Calculated properties

| crystal | space group | method | remark | heat of formation [eV/atom] |
|---|---|---|---|---|
| monoclinic InBiSe₂ | C2/c | HSE06 | doubtful: it includes the strain energy of another functional's geometry | -0.4 |